First-principles data

Ta (elemental tantalum) (Im-3m), random distribution of Sb on the Ta sublattice, 3.0 defects per 100 lattice sites; DFT-PBEsol; minimum Sb–Sb nearest-neighbor distance 3.23 Å; smallest separation between any antimony atom and its nearest tantalum neighbour 2.80 Å; minimum Ta–Ta nearest-neighbor distance 2.72 Å